Computed values

## Mn<sub>2</sub>RhAuN [P4/mmm]
r2SCAN results
reflectance dip wavelength: 600 nm
minimum reflectance of the dip: 49 %

## Mg3Zn2Ga [P4/mmm]
r2SCAN results
reflectance dip wavelength: 520 nm
minimum reflectance of the dip: 70 %

## ScWB<sub>4</sub> [Immm]
r2SCAN results
reflectance dip wavelength: 660 nm
minimum reflectance of the dip: 48 %

## Ca<sub>2</sub>Ni<sub>2</sub>Ga [C2/c]
r2SCAN results
reflectance dip wavelength: 420 nm
minimum reflectance of the dip: 48 %

## MgPdSn [F-43m]
r2SCAN results
reflectance dip wavelength: 440 nm
minimum reflectance of the dip: 12 %

## Tm<sub>3</sub>Rh<sub>3</sub>Ga<sub>8</sub> [Immm]
r2SCAN results
reflectance dip wavelength: 480 nm
minimum reflectance of the dip: 48 %

## Sr<sub>2</sub>Zn<sub>4</sub>Ge<sub>3</sub>Si [P-4m2]
r2SCAN results
reflectance dip wavelength: 710 nm
minimum reflectance of the dip: 41 %

## NbCoAl [P-62m]
r2SCAN results
reflectance dip wavelength: 610 nm
minimum reflectance of the dip: 57 %

## Ca<sub>6</sub>IrTe<sub>2</sub> [P-62m]
r2SCAN+rVV10 results
reflectance dip wavelength: 650 nm
minimum reflectance of the dip: 36 %

## YIrAl [Pnma]
r2SCAN results
reflectance dip wavelength: 560 nm
minimum reflectance of the dip: 47 %

## Ba2NiIrIn4 [Amm2]
r2SCAN results
reflectance dip wavelength: 510 nm
minimum reflectance of the dip: 42 %

## ScMoC<sub>2</sub> [P6<sub>3</sub>/mmc]
r2SCAN results
reflectance dip wavelength: 670 nm
minimum reflectance of the dip: 42 %

## NiPdZn<sub>6</sub> [P4/mmm]
r2SCAN results
reflectance dip wavelength: 630 nm
minimum reflectance of the dip: 49 %

## LaAg<sub>3</sub>Ti<sub>4</sub>O<sub>12</sub> [Im-3]
r2SCAN results
reflectance dip wavelength: 480 nm
minimum reflectance of the dip: 22 %

## Ca3Au2Bi2 [Cmmm]
r2SCAN+rVV10 results
reflectance dip wavelength: 460 nm
minimum reflectance of the dip: 40 %

## Y<sub>3</sub>Mg<sub>3</sub>CuGa<sub>2</sub> [P-62m]
r2SCAN results
reflectance dip wavelength: 610 nm
minimum reflectance of the dip: 57 %

## LaMg<sub>2</sub>PtGe [I4mm]
r2SCAN results
reflectance dip wavelength: 510 nm
minimum reflectance of the dip: 50 %

## SrCaPd<sub>2</sub>Ga<sub>2</sub> [P-3m1]
r2SCAN results
reflectance dip wavelength: 600 nm
minimum reflectance of the dip: 64 %

## MoCr<sub>4</sub>Ru [F-43m]
r2SCAN results
reflectance dip wavelength: 430 nm
minimum reflectance of the dip: 57 %

## YZr<sub>5</sub>Al<sub>3</sub> [P6<sub>3</sub>/mcm]
r2SCAN results
reflectance dip wavelength: 620 nm
minimum reflectance of the dip: 49 %

## YRuB2 [Pnma]
r2SCAN results
reflectance dip wavelength: 460 nm
minimum reflectance of the dip: 41 %

## Pd12Zn3In [P4/mmm]
r2SCAN results
reflectance dip wavelength: 740 nm
minimum reflectance of the dip: 59 %

## Mg2Ni6N [Fm-3m]
r2SCAN results
reflectance dip wavelength: 490 nm
minimum reflectance of the dip: 41 %

## Sr2RhCuAl4 [Amm2]
r2SCAN results
reflectance dip wavelength: 520 nm
minimum reflectance of the dip: 38 %

## TiPdPtZn [I-4m2]
r2SCAN results
reflectance dip wavelength: 430 nm
minimum reflectance of the dip: 46 %

## Y<sub>8</sub>C<sub>3</sub>NSe<sub>3</sub> [R-3m]
r2SCAN results
reflectance dip wavelength: 420 nm
minimum reflectance of the dip: 23 %

## Ta<sub>6</sub>Nb<sub>5</sub>Sb [Immm]
r2SCAN results
reflectance dip wavelength: 430 nm
minimum reflectance of the dip: 48 %

## Sc6CrSb2 [P-62m]
r2SCAN results
reflectance dip wavelength: 450 nm
minimum reflectance of the dip: 38 %

## CaPd<sub>2</sub>As<sub>2</sub> [I4/mmm]
r2SCAN results
reflectance dip wavelength: 460 nm
minimum reflectance of the dip: 40 %

## CePt<sub>4</sub>In [F-43m]
r2SCAN results
reflectance dip wavelength: 670 nm
minimum reflectance of the dip: 51 %

## Sr<sub>2</sub>ZnAl<sub>3</sub> [Pmm2]
r2SCAN results
reflectance dip wavelength: 500 nm
minimum reflectance of the dip: 37 %

## La2MgIr3As4 [P-4m2]
r2SCAN results
reflectance dip wavelength: 520 nm
minimum reflectance of the dip: 35 %